Q: What does GGA-PBEsol give for CsRbPtCl$_6$ (F$\bar{4}$3m) (pressure: 4 GPa)?
A: The electron effective mass is 0.54 electron masses.

Q: What does WC give for a sheet of SnCdSe2 (+3% uniaxial strain along a shortest lattice vector)?
A: The electron effective mass is 0.33 electron masses.